Compound & Space group & Theory & Result \\
\hline
palladium gallium oxide PdGaO$_2$ & R-3m & DFT-r2SCAN & volume 11.3 Å³ per atom \\
strontium iridium gold carbide Sr$_2$IrAuC & P4/mmm & DFT-r2SCAN & length of lattice vector a 5.488 angstrom; c-axis lattice parameter 3.835 angstrom \\